Au5Cu (P4/mmm, no. 123) by DFT (r2SCAN) -> mean density of states in a window of roughly ±0.2 eV centred on EF 0.258 states/eV per atom
Fr2NaAlCl6 (Fm-3m, no. 225), (110) surface plane, 10.9 Å slab by hybrid DFT (HSE06) -> average nearest-neighbor distance ⟨dNN⟩ 2.628 Å, slab thickness between the outermost nuclei 10.58 Å, minimum distance between any two atoms 2.231 Å
CsSc3Cu2Te6 (C2/m, no. 12), neutral antisite Cu on the Sc sublattice (Cu_Sc) (6-fold site), 36-atom host supercell, chemical potentials taken from the elemental phases by DFT (r2SCAN) -> formation enthalpy 4.56 eV
CaScHf2N4 (Imma), neutral Hf vacancy (site 2 of 2), 32-atom cell, from the pure elements by DFT-PBEsol -> formation enthalpy 7.71 eV
Ir3Ni5 (Cmmm), neutral Ir vacancy (next to 2 Ir and 10 Ni), 32-atom cell by MS0 -> mean density of states in a window of roughly ±0.4 eV centred on EF 1.315 states/eV per atom
YbNiC2 (Amm2), (010) surface, 4.5 Å film by DFT-PBEsol (remark: 4f levels left out) -> VBM depth below vacuum 4.36 eV
Pt8Au (I4/mmm), Ga substituting for Pt (next to 1 Au and 11 Pt), 1 in 24 by r²SCAN+SOC -> mean density of states in a window of roughly ±0.4 eV centred on EF 1.136 states/eV per atom
Ga2PAs (P21/m), neutral Ga vacancy (next to 1 As, 1 Ga and 2 P), 32-atom cell, from the pure elements by DFT-PBEsol (remark: doubtful) -> formation enthalpy 2.46 eV